First-principles data

Ce2MnN2Cl2 in I4/mmm, +1% uniaxial strain along [001] | MACE-MPA-0 (machine-learned potential) | volume 17.4 Å³ per atom